rhombohedral NaInO2 (sodium indate) (R-3m, no. 166); r2SCAN; change of the mean refractive index with pressure -1.80 10⁻³ per GPa; largest stress-optic coefficient 3.59 per TPa; largest acousto-optic figure of merit for longitudinal sound 1.70 10⁻¹⁵ s³/kg
rhombohedral InKO2 (R-3m, no. 166); r2SCAN; change of the mean refractive index with pressure -1.50 10⁻³ per GPa; largest stress-optic coefficient 4.6 per TPa; largest acousto-optic figure of merit for longitudinal sound 1.60 10⁻¹⁵ s³/kg